| Compound | Symmetry | Theory | D(E) averaged from about 0.2 eV below to about 0.2 eV above EF [states/eV per atom] |
|---|---|---|---|
| Mg2Na2CS | #25 | DFT (PBEsol) | 0.072 |